## CsMoH2Br8 in P-1
HSE06 results
max abs(m) in Mo atomic spheres: 0.80 μB

## RbV2MoO8 in P-1
HSE06 results
max abs(m) in Mo atomic spheres: 0.47 μB

## Tl$_2$AuSn$_3$S$_8$ in R3m
HSE06 results
max abs(m) in Au atomic spheres: 0.22 μB
max abs(m) in S atomic spheres: 0.15 μB

## BaBe2VF8 in R-3
HSE06 results
max abs(m) in V atomic spheres: 2.31 μB

## Fe$_3$Cr$_2$Sb(PO$_4$)$_6$ in P1
HSE06 results
max abs(m) in Fe atomic spheres: 4.06 μB
max abs(m) in Cr atomic spheres: 3.24 μB

## Na$_3$Sc$_3$VO$_8$ in R$\bar{3}$m
HSE06 results
max abs(m) in V atomic spheres: 0.81 μB

## TiTaO$_4$ in Cmm2
HSE06 results
max abs(m) in Ti atomic spheres: 0.69 μB

## La4CoMn3O12 in P-1
HSE06 results
max abs(m) in Mn atomic spheres: 3.34 μB
max abs(m) in Co atomic spheres: 2.57 μB

## MnI2F in P-1
HSE06 results
max abs(m) in Mn atomic spheres: 3.99 μB

## Mn$_{13}$FeSi$_2$O$_{22}$ in P$\bar{3}$m1
HSE06 results
max abs(m) in Mn atomic spheres: 4.34 μB
max abs(m) in Fe atomic spheres: 4.06 μB

## Fr$_2$VCl$_5$ in P4/mmm
HSE06 results
max abs(m) in V atomic spheres: 1.76 μB

## RbK3Pt2As2 in #6
HSE06 results
max abs(m) in Pt atomic spheres: 0.15 μB
max abs(m) in As atomic spheres: 0.14 μB

## MnTaNbO$_6$ in P2$_1$2$_1$2
HSE06 results
max abs(m) in Mn atomic spheres: 4.24 μB

## CrV(P$_2$O$_7$)$_2$ in P1
HSE06 results
max abs(m) in Cr atomic spheres: 2.44 μB

## K$_2$Ni(NO$_3$)$_4$ in Cc
HSE06 results
max abs(m) in Ni atomic spheres: 1.72 μB

## Re$_2$OBr$_8$ in P$\bar{1}$
HSE06 results
max abs(m) in Re atomic spheres: 0.70 μB